r2SCAN run on amorphous gallium zinc oxide with an atomic Ga:Zn ratio of 1:1, O atom (bonded to 1 Ga and 2 Zn; 3.21 Å from the defect) at interstitial H (charge -1; as H on metal; nearest metals Ga at 1.6 Å, Zn at 1.7 Å, Zn at 2.7 Å, Ga at 2.7 Å and Ga at 3.2 Å) (remark: not checked against measurements; a learned potential made the glass; usually not the lowest form at this charge; includes a lasting rearrangement of the glass; without the cell's charged background, about 0.2 eV higher per unit of positive charge; with the core hole its sign may differ) finished: initial-state ΔBE(O 1s) vs. the O mean in the defect-free film = -0.58 eV, change in the atom's initial-state O 1s binding energy on introducing the defect = 0.16 eV
PBEsol run on Y-substituted Pbca HfO2 (antipolar orthorhombic), Y/(all cations) = 12.5%, compensating O vacancy site fraction = 3.12%, lattice-matched to the polar phase's (001) plane under -2% biaxial strain, own minimum-energy orientation, cation disorder from a single Hf28Y4O62 SQS (remark: not checked against measurements) finished: short lattice constant of the pseudocubic cell = 4.954 Å, middle pseudocubic lattice parameter = 5.134 Å, largest of the three pseudocubic cell lengths = 5.266 Å
ωB97X-D3(BJ) run on gaseous VCp(OH)⁺, triplet, cation of: (cyclopentadienyl)(hydroxo)vanadium finished: shortest center-to-ligand V-C distance = 2.224 Å, longest center-to-ligand V–C distance = 2.233 Å, V–O distance = 1.718 Å, angle subtended at V by the cyclopentadienyl ring centre and the O atom = 173 degrees
optB88-vdW//rev-vdW-DF2 run on the reaction SiH2I* → SiH2* + I* on Si/Ti-terminated Ti5Si3(0001) (remark: not checked against measurements; the program warned about an electronic state) finished: ΔE of reaction with adsorbates at infinite separation = -1.04 eV
RPBE//r²SCAN+rVV10 run on β-Si3N4(10-10) after N → 3 Br substitution at 2.3 sites/nm² on the clean surface, reaction N(surface) + 3/2 Br2(g) → 3 Br(surface) + 1/2 N2(g), 1.32 nm² surface cell (remark: not checked against measurements; a rebuilt layer, which a real surface needn't reach) finished: mean reaction energy between zero coverage and this coverage = -4.23 eV
rev-vdW-DF2 run on MoO2Cl2 adsorbed on Mo(321) precovered with 5.4 Si per nm², 1.11 nm² cell (remark: it may split as it lands) finished: net Bader charge of the adsorbate = -2.44 e, change in work function due to adsorption = 0.30 eV, harmonic ν_max of the adsorbate = 626 cm-1
HSE06 run on a Ge dangling bond (backed by two Si and one Ge) with B in place of the Ge near the interface of SiO2 on relaxed Si0.25Ge0.75(001), 1.4 Å into the Si0.25Ge0.75 from interface 1 (remark: one site in one model) finished: total spin magnetization in charge state -1 = 1 Bohr magnetons, minimum bond length at the B atom (B–Si bond), charge state -1 = 1.994 Å, IAO charge on the boron atom (q = -1) = -0.68 e, maximum Hirshfeld spin moment on a single atom (B), charge state -1 = 0.42 Bohr magnetons
r²SCAN on HSE06 geometries run on monoclinic ZrO2, strontium–vacancy complex (Sr_Zr–V_O), charge -1, spin 1/2, on the O site with 3 Zr at a mean 2.09 Å, about C1 symmetry, nucleus: Zr with 6 O at 2.07 to 2.18 Å, with the most spin (remark: not checked against measurements) finished: C_Q(⁹¹Zr) = -56.0 MHz
RPBE at r²SCAN's lattice run on sphalerite ZnSe, chlorine–lithium complex (Cl_Se–Li_Zn), charge state 0, C_3v symmetry finished: Li–Cl bond length at the defect (64-site supercell, single k-point) = 2.394 Å
PBEsol run on ZnO in P63mc, B4 structure, compression ∥ [2-1-10], uniaxial stress state (remark: past the first instability in r2SCAN) finished: σ_true (compression positive) at compressive strain ε = 26% = 67.6 GPa, σ_true (compression positive) at compressive strain ε = 28% = 82.4 GPa, σ_true (compression positive) at compressive strain ε = 30% = 99.8 GPa
PBEsol on rescaled r²SCAN geometries run on Al2O3 in R-3c, cleavage fracture on (10-14) planes, corundum-type structure, a cut that shares one atomic plane's atoms between the two sides, with O outermost on both sides (remark: not checked against measurements; this cut was chosen for its relaxed work, and a flat one may break fewer bonds) finished: rigid decohesion energy (sum over both surfaces, no relaxation) = 6.37 J/m^2, peak cohesive stress in unrelaxed cleavage, approximated by the stress at r2SCAN's peak-stress opening = 43.7 GPa
RPBE//rev-vdW-DF2 run on the reaction Co(CH3N(CH2)CH2CH2N(CH3)CH3)* → Co* + CH3N(CH2)CH2CH2N(CH3)CH3* on Al/Co-terminated CoAl(110) precovered with 4.4 AlCl per nm², 0.91 nm² cell (remark: a lower path may have been missed; DFT didn't follow the whole path) finished: transition-state energy relative to the adsorbed reactant = 1.39 eV, activation barrier for the back reaction starting from separately adsorbed products = 1.33 eV
r²SCAN with semicore states run on amorphous 3:2:1 indium-gallium-zinc oxide, Ga atom (bonded to 4 O at 1.81 to 1.91 Å), quenched structure 8, no defects (remark: such values missed their lab check; a learned potential made the glass) finished: ⁷¹Ga NMR quadrupolar coupling parameter C_Q = 23.5 MHz
harmonic transition-state theory on rev-vdW-DF2 run on the reaction WO2Cl2* → WOCl2* + O* on Si-terminated tetragonal WSi2(112) precovered with 5.6 I per nm², 1.24 nm² cell (remark: this method missed its lab check on clean surfaces' barriers; the surface itself rearranges; the layer rearranges into a lower form than its reference; an adsorbed state may be short-lived; counts from the reactant's rearranged layer; the top may be too high, as its layer is in a higher form than the reactant's; may include a further rebuilding of the surface; may be too fast, as any rise to the separated fragments isn't counted) finished: log₁₀ of the forward rate constant k_f (s⁻¹) at 200 °C = 5.4, log₁₀ of the forward rate constant k_f (s⁻¹) at 300 °C = 6.7, log₁₀ of the forward rate constant k_f (s⁻¹) at 400 °C = 7.7
HSE06 on r²SCAN geometries run on amorphous InGaZnO4, O atom (bonded to 1 In, 1 Ga and 2 Zn; 2.69 Å from the defect) at an O vacancy with one H 2.3 Å away (charge -1; as H on metal; the missing O was bonded to 1 In and 2 Ga; the metals nearest to the vacant site are Ga at 1.5 Å, Zn at 1.6 Å, Zn at 2.3 Å, Ga at 2.5 Å and Ga at 3.0 Å) (remark: such values missed their lab check; a learned potential made the glass; metals trap two of the electrons, and in HSE06 such forms are almost never as stable as charge +1) finished: C_Q(¹⁷O) = -2.41 MHz
harmonic transition-state theory on rev-vdW-DF2 run on conversion of adsorbed Hf(NH)I4 and adsorbed hydrogen into adsorbed Hf(NH)I3 and adsorbed HI on Hf/N-terminated HfN(100) (remark: this method missed its lab check on barriers; a much lower path may exist; the path's real top is probably higher; only an estimate, as no saddle converged; a reactant or product has no intact minimum) finished: log10 of the site-normalized forward rate constant in s⁻¹ at unit coverages, 200 °C = -9.1, log10 of the site-normalized forward rate constant in s⁻¹ at unit coverages, 300 °C = -5.2, log10 of the site-normalized forward rate constant in s⁻¹ at unit coverages, 400 °C = -2.5
rev-vdW-DF2 on r²SCAN+rVV10 geometries run on one Cl atom on suspended graphene containing a double vacancy with its 4 rim C atoms replaced by O, at the penetration transition state (remark: bonds of the sheet break open; the spin state depends on the k-mesh) finished: net spin moment = 0.00 Bohr magnetons
ωB97M-V//ωB97X-D3(BJ) run on the gas-phase oxidative addition Ir(Me-amd)(CO)2 + N2H4 → Ir(Me-amd)(NH2)2(CO)2, Me-amd: N,N'-dimethylacetamidinate (remark: this method missed its lab check on activation energies; spin-contaminated) finished: 298 K activation enthalpy for the singlet channel measured from the separated-reactant asymptote = 201.4 kJ/mol
r²SCAN+rVV10 run on free-standing rutile (P42/mnm) SnO2(110) slab with 4 cation layers, double-sided adsorption, 2 NH3 per side per (2×1) cell of 43 Å² (remark: not checked against measurements; sensitive to the arrangement of H; the k-mesh can miss a band edge) finished: E_ea relative to the bulk conduction-band edge (mean of both sides) = 3.81 eV
PBEsol + non-self-consistent spin-orbit coupling on rescaled r²SCAN geometries run on Al3Hf in I4/mmm, isolated 1.99 nm thick (001) slab, Al3Ti-type (D022), 9 atomic planes, Al-terminated top and bottom finished: DOS at E_F = 0.383 states/(eV atom)
HSE06 on r²SCAN geometries run on amorphous indium zinc oxide with an atomic In:Zn ratio of 1:5, H atom (neighbours Zn at 1.66 Å (which has 3 O), In at 1.89 Å (4 O); nearest O at 2.61 and 2.66 Å) at an O vacancy with one H 2.6 Å away (charge +1; as H on metal; the missing O was bonded to 1 In and 3 Zn; the metals nearest to the vacant site are Zn at 2.4 Å, Zn at 2.6 Å, Zn at 2.7 Å, In at 2.9 Å and Zn at 3.1 Å) (remark: such values missed their lab check, which had only other elements; a learned potential made the glass; includes a lasting rearrangement of the glass) finished: quadrupolar coupling C_Q(²H) = 0.067 MHz, electric field gradient asymmetry parameter = 0.37
HISS run on single H trapped at an O vacancy in amorphous Ga–Sn–O with an Ga:Sn cation ratio of 1:1, 6 sites able to capture electrons sampled, E_F − E_CBM = 0 (remark: a learned potential made the glass; not checked against measurements) finished: fraction of sites with stable charge state +1 = 83 %, fraction of sites with stable charge state -1 = 17 %
LAK on r²SCAN geometries run on amorphous gallium zinc oxide with an atomic Ga:Zn ratio of 1:2, Zn atom (bonded to 4 O at 1.92 to 2.11 Å), quenched structure 6, no defects (remark: such values missed their lab check; a learned potential made the glass) finished: ⁶⁷Zn C_Q = -19.6 MHz
HSE06 on r²SCAN geometries run on amorphous indium zinc oxide with an atomic In:Zn ratio of 5:1, Zn atom (bonded to 4 O; 3.43 Å from the defect) at interstitial H (charge -1; as a hydroxyl; nearest metals Zn at 2.5 Å, In at 2.7 Å, In at 2.9 Å, In at 2.9 Å and In at 3.1 Å) (remark: such values missed their lab check; a learned potential made the glass; it may ionize in a larger cell; metals trap two of the electrons, and in HSE06 such forms are almost never as stable as charge +1; includes a lasting rearrangement of the glass) finished: ⁶⁷Zn C_Q = -25.5 MHz